First-principles data

| Formula | System | Functional | Remark | Zn 1s binding energy shift in the initial-state approximation, relative to the Zn mean in the pristine film [eV] | Zn 1s binding energy shift in the initial-state approximation, relative to the same atom without the defect [eV] |
|---|---|---|---|---|---|
| amorphous Ga-Zn-O with Ga:Zn = 1:5 | Zn atom (bonded to 4 O; 3.10 Å from the defect) at interstitial H (charge -1; as a hydroxyl; nearest metals Ga at 2.4 Å, Zn at 2.4 Å, Zn at 2.8 Å, Zn at 3.0 Å and Zn at 3.1 Å) | DFT (r2SCAN) | not checked against measurements; a learned potential made the glass; metals trap two of the electrons, and in HSE06 such forms are almost never as stable as charge +1; includes a lasting rearrangement of the glass; without the cell's charged background, about 0.2 eV higher per unit of positive charge; with the core hole its sign may differ | -0.38 | -0.31 |
| amorphous In-Zn-O with In:Zn = 1:3 | Zn atom (bonded to 3 O and 1 H; to 4 O without the defect; 1.66 Å from the defect) at an O vacancy with one H 3.4 Å away (charge -1; as H on metal; the missing O was bonded to 4 Zn; the metals nearest to the vacant site are In at 1.8 Å, Zn at 1.9 Å, Zn at 1.9 Å, Zn at 2.7 Å and Zn at 3.1 Å) | DFT (r2SCAN) | not checked against measurements; a learned potential made the glass; it may ionize in a larger cell; metals trap two of the electrons, and in HSE06 such forms are almost never as stable as charge +1; without the cell's charged background, about 0.2 eV higher per unit of positive charge; with the core hole its sign may differ | 0.41 | 0.58 |
| amorphous In-Zn-O with In:Zn = 1:5 | Zn atom (bonded to 4 O; 3.52 Å from the defect) at interstitial H (charge -1; as H on metal; nearest metals In at 1.8 Å, Zn at 2.7 Å, In at 2.8 Å, Zn at 2.9 Å and Zn at 2.9 Å) | DFT (r2SCAN) | not checked against measurements; a learned potential made the glass; usually not the lowest form at this charge; includes a lasting rearrangement of the glass; without the cell's charged background, about 0.2 eV higher per unit of positive charge; with the core hole its sign may differ | -0.08 | -0.04 |
| amorphous In-Zn-O with In:Zn = 1:2 | Zn atom (bonded to 5 O; 3.53 Å from the defect) at an O vacancy (charge 0; the missing O was bonded to 3 In and 2 Zn; nearest metals Zn at 1.6 Å, In at 1.9 Å, In at 2.4 Å, Zn at 2.4 Å and In at 2.7 Å) | DFT (r2SCAN) | not checked against measurements; a learned potential made the glass; includes a lasting rearrangement of the glass; with the core hole its sign may differ | -0.42 | 0.08 |